crystal & case & method & remark & result \\
\hline
gaseous Y(OH)2⁻ & anion of: dihydroxoyttrium & ωB97M-V//ωB97X-D3(BJ) & - & ground-state multiplicity 1 \\
amorphous HfO$_2$ surface with an OH density of 6.7 nm⁻² & reaction O-[C4H12NSi]* + HfCp2Me2 → O-Hf(C5H5)2Me* + [C4H12NSi]Me (HfCp2Me2 = bis(cyclopentadienyl)dimethylhafnium) at a full inhibitor layer of bis(dimethylamino)dimethylsilane (bound by SiMe2(NMe2)2 + H* → SiC4H12N* + C2H7N; 1.7 per nm²), 1.19 nm² supercell & r2SCAN+rVV10 & not checked against measurements; a higher saddle may lie on the way; from a constrained structure, not a true saddle; one patch of a glass that a learned potential made & saddle-point energy relative to the isolated reactants 2.75 eV; reaction barrier from the adsorbed state 3.37 eV \\
surface dissociation step Al(CH$_3$)F* + * → Al(CH$_3$)* + F* on Al/Rh-terminated RhAl(110) & - & rev-vdW-DF2 & this method missed its lab check & activation energy from the adsorbed reactant 0.77 eV \\
zb-Al$_{0.83}$Sc$_{0.17}$N:Lu with Lu on 2.08% of cation sites & fully relaxed Al$_{39}$Sc$_8$LuN$_{48}$ supercell, one special quasi-random structure & DFT (LDA) & not checked against measurements & energy above the wurtzite phase 73.3 meV per formula unit \\